Compound, System, Theory, Remark, "Coverage-induced shift of the transition-state energy from its clean-surface value, both relative to the gas phase [eV]"
dissociation of adsorbed HCOOH into adsorbed HCO and OH on Rh(111) with 1.9 ethylcyclopentadienyl (EtCp) per nm² already adsorbed, 1.57 nm² surface supercell, optB88-vdW//rev-vdW-DF2, the same calculation in rev-vdW-DF2 missed its lab check on clean surfaces' barriers; the clean surface's cell may differ in width, -0.08
reaction Cu(iPr-amd)* + H* → Cu* + HiPr-amd* on Al-terminated θ-CuAl2(001) precovered with 16.4 H per nm², "1.83 nm² cell, HiPr-amd: N,N'-diisopropylacetamidine, iPr-amd: N,N'-diisopropylacetamidinate", RPBE//rev-vdW-DF2, "the barrier may be too high, as the path starts above the reactants' lowest state; the surface itself rearranges; the layer rearranges into a higher form than its reference, and a lower one may exist; may include a further rebuilding of the surface; the clean surface's value is doubtful; the barrier may be too low, as DFT didn't follow the whole path; the clean surface's cell may differ in width", 1.42
the reaction Mo(CH2CHCH2)Cp(CO)2* → Mo(CH2CCH2)Cp(CO)2* + H* on Mo(321) precovered with 10.8 H per nm², 1.67 nm² cell, optB88-vdW//rev-vdW-DF2, "the same calculation in rev-vdW-DF2 missed its lab check on clean surfaces' barriers; the barrier may be too low, as DFT didn't follow the whole path; the clean surface was searched harder than the layer; the top lies below the separated reactants or products", 2.26
reaction Co(CH3CH(CH2)NC(CH3)NCH(CH3)CH3)* → Co* + CH3CH(CH2)NC(CH3)NCH(CH3)CH3* on Co/Si-terminated CoSi(100) precovered with 15.4 Si per nm², 1.56 nm² surface supercell, optB88-vdW//rev-vdW-DF2, the same calculation in rev-vdW-DF2 missed its lab check on clean surfaces' barriers; the surface itself rearranges; the layer is metastable; it binds differently on the clean surface; the clean surface's cell may differ in width, -0.87
the reaction SiH3Cl* → SiH3* + Cl* on Ni/Si-terminated NiSi(111) precovered with 1.9 (EtCp) per nm², 1.54 nm² cell, optB88-vdW//rev-vdW-DF2, the same calculation in rev-vdW-DF2 missed its lab check on clean surfaces' barriers; the clean surface was searched harder than the layer; it binds differently on the clean surface; the clean surface's cell may differ in width, -0.45
the reaction Ru(acac)2(CO)2* + H* → Ru(acac)(CO)2* + Hacac* on Ru(0001) precovered with 7.5 H per nm², "1.59 nm² cell, Hacac: acetylacetone (enol), acac: acetylacetonate", RPBE//rev-vdW-DF2, "only an estimate, as no saddle converged; the clean surface's cell may differ in width; the clean surface's value is doubtful", 1.13
the reaction HCOOH* → HCOO* + H* on Ir(111) precovered with 1.9 (Cp) per nm², 1.61 nm² cell, RPBE//rev-vdW-DF2, the layer has a lower arrangement that the search missed; the clean surface's cell may differ in width, 0.07
Si₃H₈* → SiH₃SiH₂* + SiH₃* step on Si-terminated C54 TiSi₂(111) at a N(CH₃)₂ pre-coverage of 3.7 nm⁻², 1.36 nm² surface supercell, rev-vdW-DF2, "this method missed its lab check on clean surfaces' barriers; the layer rearranges into a higher form than its reference, and a lower one may exist; a lower path, on which other bonds change too, may exist; it binds differently on the clean surface", 1.38